First-principles data

* monoclinic MgBaOSe (space group Pm): hybrid DFT (HSE06) theoretical minimum direct energy gap 2.854 eV